DFT results

Calculations on HNEt2 adsorbed on Ru(0001), with a quarter layer of O in hcp hollows (2×2) (coverage 0.99 per nm², intact) with r²SCAN+rVV10 yield a shortest bond from adsorbate N to surface Ru of 2.31 Å, a shortest hydrogen bond (N-H···O, from the adsorbate's H to the acceptor) of 2.04 Å, a largest change in C-N bond length on adsorption of 0.034 Å and a largest change in C-H bond length on adsorption of -0.017 Å.
Calculations on HNMe2 adsorbed on bare RuAl(110) (coverage 1.00 per nm², intact) with r²SCAN+rVV10 yield a shortest bond from adsorbate N to surface Ru of 2.25 Å and a largest change in C-N bond length on adsorption of 0.023 Å.